DFT results

PET-OMat-S (machine-learned potential) gives Nd₂FeCoO₆ (space group #123) a cell volume per atom of 11.4 Å³ per atom. optB88-vdW gives CIN (space group P4/nmm) a me* of 1.40 m₀. DFT (PBEsol) gives SrCa₂Te₃ (space group #164) a S-wave velocity of the polycrystalline material of 2.270 km/s and a Debye temperature from elastic constants of 234.1 K. DFT (r2SCAN) predicts that Al₆NP₃As₂ (space group #6) has a me* of 0.22 m₀.